Crystal	System	Theory	Remark	Result
bare α-Al2O3(0001)	surface Al atom (bonded to 3 O, and to O of the adsorbate; 0.3 Å above the adsorbate-free surface's top heavy atom) beside intact adsorbed iPrOH, coverage 0.73 per nm²	HSE06 ΔSCF on r²SCAN+rVV10 geometries	its calibration, in a metal, may not carry over	core-level Al 2p3/2 binding energy (from the vacuum level of the adsorbate-free surface, calibrated to one measured line) 78.51 eV
clean RuAl(110) slab	surface Al atom (bonded to 6 Ru and 3 Al, and to N of the adsorbate; 0.1 Å above the adsorbate-free surface's top heavy atom) beside reacted Sn(NMe2)4 (split into C6H18N3Sn (on Al and Ru) and C2H6N (on Al and Ru)), adsorption density 1.00 nm⁻²	RPBE ΔSCF on r²SCAN+rVV10 geometries	its lab check passed, but had no case like this; its calibration, in a metal, may not carry over; other products may be lower	core-level Al 2p3/2 binding energy (from the Fermi level, calibrated to one measured line) 72.14 eV